Calculated properties

## palladium tin fluoride (PdSnF$_{6}$) (space group R$\bar{3}$m)
r2SCANh results
calculated smallest valence-to-conduction band gap at the same k-point: 2.302 eV

## zirconium molybdenum carbide (Zr$_{3}$MoC$_{4}$) (space group I4/mmm), keeping the Ti$_{3}$MoC$_{4}$ lattice
HISS results
N(E) within ~0.2 eV of E$_{F}$: 0.223 states/eV per atom

## mercury cadmium telluride (Hg$_{3}$Cd$_{2}$Te$_{5}$) (space group R$\bar{3}$m)
MVS results
remark: doubtful
N(E) within ~0.2 eV of E$_{F}$: 0.383 states/eV per atom

## sodium barium vanadium fluoride (NaBaVF$_{6}$) (space group P312)
r2SCAN results
E$_{f}$: -3.6 eV/atom

## Mg$_{2}$Au$_{3}$Ag$_{4}$ intermetallic (space group C2/m), under 5 GPa
PBEsol results
average volume per atom: 16 Å³/atom

## CePd2Zn3 (space group P6/mmm)
PBEsol results
E$_{f}$: -0.5 eV/atom

## Cd$_{3}$SbCl$_{3}$ (space group Pm$\bar{3}$m)
PBEsol results
E$_{f}$: -0.6 eV/atom

## strontium telluride (Sr$_{4}$Te$_{3}$) (space group R$\bar{3}$m), -0.8% strain applied along the [1$\bar{1}$00] axis
HSE06 results
calculated bandgap: 0.0 eV

## Rn (space group Fm-3m)
r2SCAN+D3(BJ) results
G$_{VRH}$: 1.97 GPa
E$_{VRH}$: 4.92 GPa
c$_{11}$: 4.82 GPa
c$_{12}$: 2.51 GPa
c$_{44}$: 2.81 GPa

## Cu$_{2}$MnGeSe$_{4}$ (space group I$\bar{4}$2m)
HSE06 results
E$_{f}$: -0.5 eV/atom

## PtHg$_{7}$ intermetallic (space group Fm$\bar{3}$m)
r2SCAN results
N(E) within ~0.2 eV of E$_{F}$: 0.439 states/eV per atom

## IrCu$_{4}$Al$_{5}$ intermetallic (space group P4/mmm)
PET-OMat-S (machine-learned potential) results
remark: doubtful: it relaxed to a cell whose proportions differ from the given one's by over 8%
average volume per atom: 13 Å³/atom

## Y$_{4}$Co$_{3}$Zn intermetallic (space group Pmm2), (010) biaxial strain, ε = -1%
MACE-MPA-0 (machine-learned potential) results
E$_{strain}$: 0.728 meV/atom
mean in-plane stress σ$_{∥}$ (positive = tensile): -0.545 GPa

## RePd$_{6}$Au$_{2}$ intermetallic (space group C2/m)
TPSS results
R(589 nm): 68.90 %
n at 589 nm: 2.833
589 nm extinction coefficient: 4.663
n at 193 nm: 1.101
193 nm extinction coefficient: 1.632

## Mn$_{5}$Ga$_{3}$ intermetallic (space group I4/mcm)
MACE-MPA-0 (machine-learned potential) results
average volume per atom: 14 Å³/atom

## HfTiNbSn intermetallic (space group P4mm)
PBEsol+SOC results
N(E) within ~0.2 eV of E$_{F}$: 0.717 states/eV per atom
average band velocity magnitude at E$_{F}$: 3.652 10⁵ m/s

## CsIBr$_{6}$ (space group R$\bar{3}$)
r2SCAN results
hole effective mass m$_{h}$* harmonically averaged over directions: 3.086 m₀
median energy of optical transitions: 3.407 eV

## scandium tin oxide (Sc$_{2}$SnO) (space group P6$_{3}$/mmc)
HSE06 results
N(E) within ~0.2 eV of E$_{F}$: 0.374 states/eV per atom

## InSnBi (space group Pnma)
AM05 results
remark: doubtful: it includes the strain energy of another functional's geometry
E$_{f}$: 0.0 eV/atom

## Pt$_{9}$AuSn$_{2}$ intermetallic (space group P4/mmm), (001) biaxial strain, ε = +1%
HSEsol results
N(E) within ~0.4 eV of E$_{F}$: 0.612 states/eV per atom
mean in-plane stress σ$_{∥}$ (positive = tensile): 1.490 GPa

## cadmium zinc oxide (CdZn$_{7}$O$_{8}$) (space group P3m1), (11$\bar{2}$0) biaxial strain, ε = +2%
r2SCAN50 results
calculated bandgap: 4.8 eV

## Ta3Co7NiAl (space group P3m1)
HSEsol results
remark: doubtful: the cell isn't fully relaxed
calculated bandgap: 0.0 eV

## V$_{3}$Ag intermetallic (space group Pm$\bar{3}$m), under 5 GPa
PBEsol+SOC results
calculated bandgap: 0.0 eV

## Ga2Sc3N5 (space group C2/m), on the lattice of Ga2Al3N5
GW (G0W0@PBE) results
calculated smallest valence-to-conduction band gap at the same k-point: 2.389 eV

## Ru$_{6}$In$_{5}$Sn intermetallic (space group Cmmm), under biaxial strain of +2% in the (001) plane, other dimensions fixed
r2SCAN results
mean nearest-neighbor separation: 2.789 Å
shortest bond length from Sn to its first coordination sphere: 2.772 Å
largest Sn–ligand distance in the first coordination shell: 2.783 Å

## scandium tin oxide (Sc$_{3}$SnO$_{2}$) (space group P6$_{3}$/mmc), [0001], [1$\bar{1}$00] shear strain component = +2.25%
HSE06 results
calculated bandgap: 0.0 eV

## monoclinic Sc$_{2}$O$_{3}$, under 6 GPa
HSE12s results
calculated bandgap: 5.7 eV
expt.: Sc2O3 (cubic, Ia-3) at ambient pressure: band gap 6.0 eV

## Ag$_{2}$CdSiSTe$_{3}$ (space group P1), ordered, space group P1, 67% unlike pairs
PBEsol results
energy difference ΔE with respect to the Cm arrangement having 67% dissimilar-atom pairs: -3.732 meV/atom

## potassium neodymium oxide (KNdO$_{2}$) (space group R$\bar{3}$m)
MS-PBEl results
average volume per atom: 18 Å³/atom

## rhodium palladium arsenide (RhPdAs) (space group P4/nmm), -0.8% strain applied along the [100] axis
PET-OMat-S (machine-learned potential) results
average volume per atom: 16 Å³/atom

## titanium molybdenum cobalt silicide (Ti$_{3}$MoCo$_{2}$Si$_{3}$) (space group Amm2), (001) biaxial strain, ε = -1%
HSEsol+SOC results
N(E) within ~0.2 eV of E$_{F}$: 0.370 states/eV per atom

## pyrite-type SiN$_{2}$, +2.4% strain applied along the [001] axis
GFN1-xTB (tight binding) results
remark: doubtful
hole effective mass m$_{h}$* harmonically averaged over directions: 1.202 m₀